Calculated properties

formula  symmetry  theory  remark  result
orthorhombic CdZn₂Se₂Te  #36  DFT-PBEsol  -  atomic volume 25.9 A^3/atom
triclinic GaSe₂  #2  rVV10  -  calculated Eg 0.18 eV
tetragonal PdAuAg  #107  SevenNet-l3i5 (machine-learned potential)  -  atomic volume 17.1 A^3/atom
TiRuRhAl  F-43m  DFT-PBEsol  without LO-TO splitting  highest optical phonon frequency at Γ 325 cm-1